Simulation summary

a single gas-phase pair of neutral B and In atoms (lowest electronic state found, positive if the In end is positive) was studied in scalar-relativistic r2SCAN, where its dipole moment at a separation of 1.5 Å equals 1.29 D, its dipole moment at a separation of 1.6 Å equals 1.28 D, its dipole moment at a separation of 1.8 Å equals 1.44 D and its dipole moment at a separation of 2 Å equals 1.76 D.

Within DFT (r2SCAN), Sb substituting for Si at the Lomer dislocation in silicon (Si) in Fd-3m (Burgers vector 1/2⟨110⟩, line along ⟨110⟩, glide plane (001), core structure: 5/7 ring, one defect per 15.4 Å of line) (remark: not checked against measurements; the crystal between the cell's cores is strongly sheared) is found to have a charge transition level ε(+1/0) at the dislocation core, relative to the bulk VBM of 0.47 eV.

A nitrogen interstitial neighboring a hydrogen interstitial (N_{i}–H_{i}) in 4H-silicon carbide (in its lowest form at each charge) was studied in DD-r2SCAN (remark: not checked against measurements), where its V_rel (q = 0) equals 12.6 Å³, its biaxial strain coefficient of the formation energy, (001) plane, tensile strain positive, charge state q = 0 equals -385 meV/%, its lowest slope of formation energy vs. tensile strain among defect orientations, uniaxial stress along [100], charge 0 equals -214 meV/% and its maximum ∂E_form/∂ε over orientations, uniaxial tension along [100] with lateral relaxation, charge state 0 equals -33 meV/%.

Within ωB97X-D3(BJ), gaseous Mo(CO)4(OH2) (name: aquatetracarbonylmolybdenum) is found to have a zero-point vibrational energy (ZPVE) of 1.598 eV.

Within r2SCAN+rVV10, ZnEt2 adsorbed on hydroxylated monoclinic ZrO2(-111), with 4.5 bridging OH per nm² (coverage 0.75 per nm², intact) (remark: a bond of the surface opens) is found to have a deformation energy of the surface of 0.56 eV, a deformation energy of the adsorbate of 0.78 eV, an adsorbate-surface interaction energy relative to the deformed fragments of -2.88 eV and a ΔEc,nl on adsorption (nonlocal dispersion term) of -0.51 eV.

The reaction [C6H6N]* + Hf(NMe2)4 → NMe2* + [C6H6N]Hf(NMe2)3 (Hf(NMe2)4 = tetrakis(dimethylamido)hafnium) at a full inhibitor layer of aniline (bound by aniline + OH* → C6H6N* + H2O; 3.6 per nm²), less one molecule per cell, on wurtzite-type CoO(0001) surface with a bridging OH coverage of 5.7 nm⁻² (model of the native oxide of Co) (1.40 nm² cell, gas at 10 Pa) was studied in transition-state theory on HSE06-D3(BJ)//r2SCAN+rVV10 (remark: not checked against measurements; in the adsorbed product the ligand only bridges to the surface; with estimated vibrations), where its Arrhenius desorption energy E_des of the gaseous product, T = 250 °C equals 1.28 eV and its lg(k_des/s⁻¹) for gaseous product desorption, T = 250 °C equals 8.7.

A gallium-site vacancy neighboring tin replacing indium (VGa–SnIn) in IGZO (InGaZnO4) in P2/m (Ga and Zn ordered in rows, charge -1, spin 1/2, on the In site with 6 O at a mean 2.19 Å, about C1 symmetry, nucleus: O with 2 Ga at 1.91 Å and 1 Zn at 1.99 Å, 2.59 Å from the atom with the most spin) was studied in r2SCAN on HSE06 geometries, where its ¹⁷O nuclear quadrupole coupling e²Qq/h equals 4.46 MHz and its N↑ − N↓ in the atom's Voronoi cell equals 0.049 electrons.

Within hybrid DFT (HSE06), an interstitial O2 molecule in a-InGaZnO of composition In:Ga:Zn = 3:1:2 (at a site beside a void where it rests at charge 0 as a triplet O2 molecule, with O bonded to Zn at 2.45 Å, and O bonded to no metal, Fermi level at the conduction band minimum, against O2 gas) (remark: a learned potential made the glass; not checked against measurements, and a related check on crystals missed; without dispersion; one site in one model) is found to have a formation energy in charge state 0 of 1.20 eV and a formation energy in charge state -2 of 0.70 eV.

an M-phase (P21/c) HfO2 (110) film with 7 layers of metal ions and vacuum on both sides (bare) was studied in r2SCAN+rVV10 (remark: not checked against measurements), where its mean Bader charge of the cations in cation layer 7 from the higher-vacuum-level face equals 2.58 e.

Magnesium replacing scandium (MgSc) in cubic scandia (in its lowest form at each charge) was studied in DD-r2SCAN (remark: not checked against measurements), where its lowest principal elastic dipole moment at charge -1 and EF = Ev (positive sign: defect expands the lattice) equals -1.7 eV, its middle principal elastic dipole moment at charge -1, Fermi level at VBM (sign convention: positive expands the crystal) equals -1.7 eV and its largest principal elastic dipole component, q = -1, Fermi level referenced to and set at the VBM (positive sign for lattice dilation) equals -0.2 eV.

Mo(110) with adsorbed cyclo-C(CHCH3)CHCHCHCHCH was studied in optB88-vdW//rev-vdW-DF2 (remark: the same calculation in rev-vdW-DF2 missed its lab check), where its ΔE_form (ref. CH4(g) and H2(g)) equals 5.03 eV.

the water-solvated cation CH3N4⁺ (singlet, protonated at ring N ×2; ligand, in any protonation state: tetrazolate) was studied in B3LYP-D4/C-PCM with no outer waters, where its N–H distance for the bond involving the most positive hydrogen atom equals 1.027 Å and its zero-point energy correction equals 158.2 kJ/mol.